Simulation summary

When the Ta$_{\mathrm{Zr}}$-Mg$_{\mathrm{Zr}}$ complex in monoclinic ZrO$_{2}$ in P2$_{1}$/c (charge -2, spin 1/2, about C1 symmetry, nucleus: Zr with 7 O at 1.98 to 2.37 Å, 3.87 Å from the atom with the most spin) is calculated with DD-PBE0 on HSE06 geometries (remark: not checked against measurements), the C$_{Q}$(⁹¹Zr) is -31.4 MHz.
We ran r²SCAN on interstitial Cl in Ti2AlN in P63/mmc (most stable site, Cl next to 2 Ti and 3 Al) and found that its Cl vibrational energy ħω (lowest of three modes, frozen host lattice) is 32 meV, its ħω_2 of Cl in the frozen host (ω$_{1}$ ≤ ω$_{2}$ ≤ ω$_{3}$) is 32 meV and its highest vibrational mode energy ħω of Cl (host atoms fixed) is 50 meV.
We ran HSE on a Mn$_{\mathrm{Hf}}$ center in hafnon (HfSiO$_{4}$) (charge +1, spin 2, about Cs symmetry, nucleus: O with 1 Si at 1.66 Å and 1 Hf at 2.16 Å, 2.92 Å from the atom with the most spin) (remark: the ground state is unsure) and found that its smallest-magnitude principal value of the ¹⁷O hyperfine tensor is 16.2 MHz, its oxygen-17 hyperfine interaction tensor eigenvalue with the middle absolute value is 16.4 MHz, its ¹⁷O A-tensor eigenvalue of largest magnitude is -70.1 MHz and its core spin-polarisation contribution to A$_{iso}$(¹⁷O) is 23.9 MHz.
When a Sr$_{\mathrm{Pb}}$ center in B1 PbSe (with the pure elements as reservoirs) is calculated with r²SCAN+rVV10 with HSE06 band edges (remark: not checked against measurements), the ΔH$_{f}$ (E$_{F}$ = E$_{VBM}$ + E$_{g}$/2) is -3.33 eV and the stable charge state q at midgap E$_{F}$ is 0.00 e.